rSCAN run on β-W finished: density of states within about 0.4 eV of the Fermi level = 0.388 states/eV per atom
HSE06 hybrid DFT run on L12 TiPt3 (Pm-3m), As substituting for Pt, 1 in 24 finished: density of states within about 0.4 eV of the Fermi level = 0.554 states/eV per atom
optB86b-vdW run on Ag2 Ca1 (Imma, No. 74), zirconium dopant on a calcium site, sublattice concentration 1/8 finished: density of states within about 0.4 eV of the Fermi level = 0.541 states/eV per atom
HSE06 hybrid DFT run on TaV2Si6 (C222), W substituting for Ta, 1 in 4 finished: density of states within about 0.4 eV of the Fermi level = 0.285 states/eV per atom